Computed values

| Formula | Symmetry | Theory | Result |
|---|---|---|---|
| Rb2PdAuO4 | Amm2, No. 38 | DFT-r2SCAN | conduction-band effective mass along a 2.1 mₑ; electron effective mass along the b axis 29 mₑ |
| Li3Pr2(BO3)3 | P2_1/c, No. 14 | DFT-r2SCAN | electron effective mass along a direction 18° from [101] 2.9 mₑ; electron effective mass along a direction 11° from [10−1] 3.5 mₑ; electron effective mass along the b axis 6.0 mₑ |
| K5CuTeS2 | P4/mmm, No. 123 | r²SCAN+rVV10 | electron mass m* in the basal (ab) plane 0.45 mₑ; m_e*[001] 0.41 mₑ |
| C18H13Cl2NO3 | P-1, No. 2 | r²SCAN+rVV10 | electron effective mass along a direction 6° from [101] 2.9 mₑ; electron effective mass along a direction 23° from [1−1−1] 7.9 mₑ; effective mass of electrons (13° from the normal to the a–c plane) 16 mₑ |
| Ca2CrSbO6 | P2_1/m, No. 11 | r²SCAN+U | electron effective mass m_e* at 6° from c 0.79 mₑ; conduction-band effective mass 6° off the bc-plane normal 0.87 mₑ; electron effective mass along the b axis 2.3 mₑ |
| HgZn3Se4 | Pmn21 | r²SCAN+rVV10 | m_e*[001] 0.099 mₑ; conduction-band effective mass along a 0.11 mₑ; electron effective mass along the b axis 0.12 mₑ |
| C8H14N4O4 | P-1, No. 2 | r²SCAN+rVV10 | electron effective mass m_e* at 4° from c 2.4 mₑ; electron effective mass at 9° from the a axis 6.7 mₑ; effective mass of electrons normal to the (010) plane 44 mₑ |
| Rb2Sc2HfTe6 | C2/m, No. 12 | r²SCAN+rVV10 | electron effective mass along the b axis 0.46 mₑ; conduction-band effective mass along a 0.51 mₑ; out-of-plane (⊥ ab) electron effective mass m* 2.0 mₑ |
| MgCrPaO6 | C2, No. 5 | DFT-r2SCAN | electron effective mass at 5° from the a axis 1.3 mₑ; electron effective mass along a direction 5° from the reciprocal axis c* 6.3 mₑ; electron effective mass along the b axis 9.2 mₑ |
| Mg2NiI6 | P-31m, No. 162 | r²SCAN+U+rVV10 | electron mass m* in the basal (ab) plane 8.4 mₑ; m_e*[001] 40 mₑ |
| Tl2Ga2Sb2O7 | P-3m1, No. 164 | DFT-r2SCAN | electron mass m* in the basal (ab) plane 0.59 mₑ; m_e*[001] 0.64 mₑ |
| Mg2TeS4 | Fdd2, No. 43 | DFT-r2SCAN | electron effective mass along the b axis 0.32 mₑ; conduction-band effective mass along a 0.41 mₑ; m_e*[001] 0.79 mₑ |
| K2BiInS4 | P2/m, No. 10 | r²SCAN+rVV10 | electron effective mass along the b axis 0.26 mₑ; electron effective mass at 4° from the a axis 0.34 mₑ; electron effective mass along a direction 4° from the reciprocal axis c* 0.40 mₑ |
| Ba2CaGaTe5 | Cmc2_1, No. 36 | r²SCAN+rVV10 | conduction-band effective mass along a 0.64 mₑ; electron effective mass along the b axis 0.76 mₑ; m_e*[001] 0.80 mₑ |
| Ba2BiInS5 | Cmc2_1, No. 36 | r²SCAN+rVV10 | conduction-band effective mass along a 0.19 mₑ; m_e*[001] 0.39 mₑ; electron effective mass along the b axis 0.72 mₑ |
| Cs2ScBr5 | I4mm, No. 107 | r²SCAN+rVV10 | electron mass m* in the basal (ab) plane 3.5 mₑ |
| CsSc5S8 | C2/m, No. 12 | DFT-r2SCAN | electron effective mass along the b axis 0.90 mₑ; electron effective mass at 2° from the a axis 1.2 mₑ; electron effective mass along a direction 2° from the reciprocal axis c* 3.4 mₑ |
| RbAuNpS3 | Cmcm, No. 63 | r²SCAN+rVV10 | conduction-band effective mass along a 1.8 mₑ; m_e*[001] 6.4 mₑ; electron effective mass along the b axis 42 mₑ |
| CsNa3TiO4 | P-1, No. 2 | DFT-r2SCAN | conduction-band effective mass 9° off the bc-plane normal 0.58 mₑ; electron effective mass along a direction 20° from [01−1] 0.61 mₑ; electron effective mass along a direction 8° from [011] 0.83 mₑ |
| C5H2N2O6U | C2/c, No. 15 | r²SCAN+rVV10 | electron effective mass along the b axis 6.6 mₑ; m_e*[001] 11 mₑ |
| TlBi(CO3)2 | C2/c | DFT-r2SCAN | conduction-band effective mass 3° off the bc-plane normal 0.78 mₑ; electron effective mass along the b axis 0.84 mₑ; electron effective mass m_e* at 3° from c 1.2 mₑ |
| ordered MgTe0.8S0.2 | P3m1, No. 156 | r²SCAN+rVV10 | electron mass m* in the basal (ab) plane 0.33 mₑ; m_e*[001] 6.9 mₑ |
| NaBaScCl6 | P-31c, No. 163 | r²SCAN+rVV10 | electron mass m* in the basal (ab) plane 19 mₑ; m_e*[001] 18 mₑ |
| CsCdCmTe3 | Cmcm | r²SCAN+rVV10 | m_e*[001] 3.8 mₑ; conduction-band effective mass along a 4.6 mₑ; electron effective mass along the b axis 28 mₑ |